LiNbMnAl (F-43m), double counting: fixed, bands: r2scan, kelvin: 600
functional: r2SCAN+DMFT at 600 K with a fixed double counting
share of the density of states projected onto magnetic ions at the poorer gap edge in dynamical mean-field theory (0 if there is no gap or a wide band sets it): 0.00 %

KTcAs (P4/nmm)
functional: r2SCAN+rVV10
B0: 25 GPa